Compound & Space group & Case & Method & Remark & Result \\
\hline
YScPd4Sn2 & R-3m, #166 & (11-20) facet, 6.9 Å thick film & r²SCAN+SOC & - & D(E) averaged from about 0.2 eV below to about 0.2 eV above EF 0.439 states/eV per atom \\
TiCu3Al2 & P63/mmc, #194 & (10-10) facet, 3.5 Å thick film & SG4 & - & D(E) averaged from about 0.2 eV below to about 0.2 eV above EF 0.803 states/eV per atom \\
TiSbSe4 & C2/m, #12 & free-standing 2D crystal, thickness 1 layer & rVV10 & - & D(E) averaged from about 0.2 eV below to about 0.2 eV above EF 0.484 states/eV per atom \\
TiNbV & P4/nmm & (110) surface, 4.5 Å film & LDA & - & D(E) averaged from about 0.2 eV below to about 0.2 eV above EF 1.536 states/eV per atom \\
TiZn3 & P63/mmc, #194 & - & HSE & - & D(E) averaged from about 0.2 eV below to about 0.2 eV above EF 0.350 states/eV per atom \\
La2CuAl6Si4 & R-3m, #166 & (10-11) facet, 7.2 Å thick film & GGA-PBEsol & - & D(E) averaged from about 0.2 eV below to about 0.2 eV above EF 0.392 states/eV per atom \\
LiMoOsAl & F-43m, #216 & (110) facet, 6.4 Å thick film & HSE & - & D(E) averaged from about 0.2 eV below to about 0.2 eV above EF 0.569 states/eV per atom \\
YZr4Ru5 & P4/mmm & (101) surface, 9.6 Å film & r²SCAN & - & D(E) averaged from about 0.2 eV below to about 0.2 eV above EF 0.397 states/eV per atom \\
Mo2Co3Si4 & Imm2, #44 & - & GGA-PBEsol & - & D(E) averaged from about 0.2 eV below to about 0.2 eV above EF 0.776 states/eV per atom \\
Y2SbTe & P4/mmm, #123 & - & HISS+SOC & - & D(E) averaged from about 0.2 eV below to about 0.2 eV above EF 0.309 states/eV per atom; avg. Fermi velocity vF 8.595 10⁵ m/s \\
Mg2Pd4Sn3 & - & film with its surfaces parallel to the (001) planes, film thickness ca. 9 Å, {0001} surface in the underlying hexagonal setting, Pb substitution at the outermost Sn positions & r²SCAN & - & D(E) averaged from about 0.2 eV below to about 0.2 eV above EF 0.366 states/eV per atom \\
Ti2Pt2Pd & P4/mbm, #127 & (100) facet, 3.6 Å thick film & r²SCAN+SOC & - & D(E) averaged from about 0.2 eV below to about 0.2 eV above EF 1.184 states/eV per atom \\
RuCoPbO6 & P312, #149 & (11-20) facet, 7.6 Å thick film & r²SCAN & doubtful & D(E) averaged from about 0.2 eV below to about 0.2 eV above EF 0.252 states/eV per atom; spin polarization near the Fermi level -65.78 %; maximum spin magnetic moment on a single atom 1.902 Bohr magnetons \\
Ti2VIr3 & P4/mmm & (110) surface, 8.0 Å film & GGA-PBEsol & - & D(E) averaged from about 0.2 eV below to about 0.2 eV above EF 1.004 states/eV per atom \\
Pt2Ni & I41/amd, #141 & (001) facet, 17.1 Å thick film & GGA-PBEsol & - & D(E) averaged from about 0.2 eV below to about 0.2 eV above EF 1.600 states/eV per atom; spin polarization near the Fermi level -40.49 %; maximum spin magnetic moment on a single atom 0.810 Bohr magnetons \\
Ca2MgPt2 & Immm, #71 & - & MGGAC & - & D(E) averaged from about 0.2 eV below to about 0.2 eV above EF 0.395 states/eV per atom \\
YZrB4 & P6/mmm & (11-20) surface, 8.0 Å film & GGA-PBEsol & - & D(E) averaged from about 0.2 eV below to about 0.2 eV above EF 0.415 states/eV per atom \\
TaNi2Al & - & film with its surfaces parallel to the (110) planes, thickness ≈ 13 Å, Pt substituted for the outermost Ni & r²SCAN & - & D(E) averaged from about 0.2 eV below to about 0.2 eV above EF 0.520 states/eV per atom \\
MnSn & P6/mmm, #191 & (10-10) facet, 16.9 Å thick film & HISS & - & D(E) averaged from about 0.2 eV below to about 0.2 eV above EF 0.303 states/eV per atom; spin polarization near the Fermi level -15.36 %; maximum spin magnetic moment on a single atom 4.309 Bohr magnetons \\
RuIr3 & R-3m, #166 & - & BLYP & - & D(E) averaged from about 0.2 eV below to about 0.2 eV above EF 0.939 states/eV per atom; avg. Fermi velocity vF 6.424 10⁵ m/s \\
Ru4Rh3Ni & P-6m2, #187 & (11-20) facet, 6.7 Å thick film & r²SCAN & - & D(E) averaged from about 0.2 eV below to about 0.2 eV above EF 1.166 states/eV per atom; spin polarization near the Fermi level -7.32 %; maximum spin magnetic moment on a single atom 1.089 Bohr magnetons \\
Pd3Ni & I4/mmm & (100) surface, 7.6 Å film & vdW-DF-cx & - & D(E) averaged from about 0.2 eV below to about 0.2 eV above EF 1.710 states/eV per atom; spin polarization near the Fermi level -50.01 %; maximum spin magnetic moment on a single atom 0.934 Bohr magnetons \\
BaAg2Sb2 & P4/nmm, #129 & (110) facet, 4.8 Å thick film & HSE & - & D(E) averaged from about 0.2 eV below to about 0.2 eV above EF 0.350 states/eV per atom \\
ZrAu & P4/nmm, #129 & (101) facet, 12.2 Å thick film & LDA & - & D(E) averaged from about 0.2 eV below to about 0.2 eV above EF 0.773 states/eV per atom \\
SrPd2InSi & P4/nmm, #129 & (100) facet, 4.3 Å thick film & r²SCAN+SOC & doubtful & D(E) averaged from about 0.2 eV below to about 0.2 eV above EF 0.369 states/eV per atom \\
Zr2VN2 & C2/m & - & r²SCAN+rVV10 & - & D(E) averaged from about 0.2 eV below to about 0.2 eV above EF 0.390 states/eV per atom \\
Au3Ag2Zn2 & C2/m, #12 & - & GGA-PBEsol & - & D(E) averaged from about 0.2 eV below to about 0.2 eV above EF 0.261 states/eV per atom; modulus of rigidity (Hill average) 30.67 GPa; Young's modulus (Voigt–Reuss–Hill average) 85.64 GPa; Poisson's ratio νH in the Hill approximation 0.396; longitudinal sound velocity vl (polycrystalline) 3.587 km/s; polycrystalline shear wave velocity 1.488 km/s \\
Ti6C5 & C2/m & (110) surface, 4.4 Å film & LDA & - & D(E) averaged from about 0.2 eV below to about 0.2 eV above EF 0.765 states/eV per atom \\
Sc3GeS2 & P-3m1, #164 & (11-20) facet, 5.6 Å thick film & LDA & - & D(E) averaged from about 0.2 eV below to about 0.2 eV above EF 0.805 states/eV per atom \\
Mg2ZnSi & Amm2, #38 & (010) facet, 5.8 Å thick film & r²SCAN & - & D(E) averaged from about 0.2 eV below to about 0.2 eV above EF 0.376 states/eV per atom \\
CaAu2GaGe & P4/nmm, #129 & (100) facet, 6.4 Å thick film & WC & - & D(E) averaged from about 0.2 eV below to about 0.2 eV above EF 0.605 states/eV per atom \\
TiTaFeCo & F-43m & (110) surface, 6.3 Å film & r²SCAN+rVV10 & doubtful & D(E) averaged from about 0.2 eV below to about 0.2 eV above EF 0.730 states/eV per atom; spin polarization near the Fermi level -11.87 %; maximum spin magnetic moment on a single atom 1.657 Bohr magnetons \\